Computed values

compound; case; functional; remark; result
amorphous In-Zn oxide (In:Zn = 1:3); "O atom (bonded to 1 In and 3 Zn; 3.02 Å from the defect) at an O vacancy holding two H (charge +2; as one H on metal and a hydroxyl; the missing O was bonded to 2 In and 2 Zn; nearest metals Zn at 1.8 Å, Zn at 2.3 Å, In at 2.5 Å, In at 2.6 Å and Zn at 2.8 Å)"; r2SCAN; "such values missed their lab check; a learned potential made the glass"; "quadrupole coupling C_Q of ¹⁷O 2.78 MHz; field-gradient asymmetry η 0.60"
H adsorbed on clean Ge(100)-p(2×2) with tilted dimers, 1.6 atoms/nm²; 1.28 nm² surface cell; HSE06//r²SCAN+rVV10; r2SCAN+rVV10 missed its lab check on level shifts; shift of the vacuum level from the unmodified surface (against the potential deep in the slab) -0.02 eV
ligand redistribution HfCl4(g) + Zn(C2H5)2(g) → Hf(C2H5)Cl3(g) + Zn(C2H5)Cl(g); -; ωB97X-D3(BJ); -; "Hf-C distance (new bond in the first product) 2.17 Å; Hf-C Mayer bond order (new bond in the first product) 1.07; Hirshfeld charge on the Hf in the first product 0.67 e; Zn-Cl distance (new bond in the second product) 2.11 Å; Zn-Cl Mayer bond order (new bond in the second product) 1.02; Hirshfeld charge on the Zn in the second product 0.50 e"
HMe-amd adsorbed on Co(0001); HMe-amd: N,N'-dimethylacetamidine; rev-vdW-DF2; -; "zero-point energy change on adsorption 0.04 eV; net Bader charge on the adsorbate -0.36 e; work function change on adsorption (one adsorbate per 0.85 nm²) -1.63 eV; highest harmonic wavenumber of the adsorbate 3309 cm-1"